Computed values

## clean Ta(110), ordered monolayer of the carboxylic acid C13H10O2 (R-COOH → RCOO* + ½ H2, R = biphenyl-4-yl), 5.21 molecules/nm², 2 per cell
optB88-vdW on rev-vdW-DF2 geometries results
remark: not checked against measurements; noisy by about 0.05 eV
surface work function prior to functionalisation: 4.99 eV